formula & case & theory & remark & result \\
\hline
the reaction Ru(cymene)(chd)* → Ru(chd)* + cymene* on Ru(10-15) & chd: 1,3-cyclohexadiene, cymene: p-cymene & r2SCAN+rVV10//rev-vdW-DF2 & the same calculation in rev-vdW-DF2 missed its lab check; the barrier may be far too high, as the path may not begin at the reactant's lowest pose & barrier height from the adsorbed reactant to the transition state 1.04 eV; Ea,app (from the gas-phase reactant) -5.36 eV \\
the reaction CH2CH* → C2H2* + H* on Si-terminated tetragonal WSi2(112) & - & optB88-vdW//rev-vdW-DF2 & the same calculation in rev-vdW-DF2 missed its lab check & barrier height from the adsorbed reactant to the transition state 1.39 eV \\